First-principles data

[r2SCAN] AsP3Y5 [Cm]: total magnetic moment per atom = 0.00 μ_B/atom
[r2SCAN+DMFT at 600 K with a fixed double counting, paramagnetic] LiNNi [Pmc21], double counting: fixed, bands: r2scan, kelvin: 600: paramagnetic DMFT band gap = 0.0 eV, DMFT mass enhancement = 1.33, DMFT Sommerfeld coefficient Cel/T per formula unit = 3.1 mJ/(mol K²), largest long-lived local moment along one axis in paramagnetic DMFT = 0.11 μB, maximum DMFT instantaneous local moment √⟨m_z²⟩ = 1.13 μB
[HSE06] tetragonal silver cadmium iodide [I-42m]: calculated bandgap = 2.82 eV
[r2SCAN] Al2O6ScY [Pmc21]: total magnetic moment per atom = 0.00 μ_B/atom